DFT results

At the DFT-PBEsol level, MnZnTe2 (P-6m2) shows a volume of 28.0 Å³/atom.

At the PBE+D3(BJ) level, PbSiP2 (P3m1) shows a volume of 25.4 Å³/atom.

According to r²SCAN+rVV10, WMo3SeTe7 (P3m1) (-1.5% equibiaxial strain in (0001)) has a volume of 24.4 Å³/atom.

According to LAK, MoNb6N7 (R-3m) has a volume of 11.2 Å³/atom.

At the DFT-PBEsol level, VGa2 (P6222) shows a volume of 14.6 Å³/atom.

According to MACE-MPA-0 (machine-learned potential), double perovskite Ba2ZnMoO6 has a volume of 13.9 Å³/atom.

At the PET-OMAD-S (machine-learned potential) level, KCNSe (Pbcm) shows a volume of 22.1 Å³/atom.

At the MACE-MPA-0 (machine-learned potential) level, Pb2ZrHfO6 (Pmm2) (+2% equibiaxial strain in (001)) shows a volume of 15.2 Å³/atom.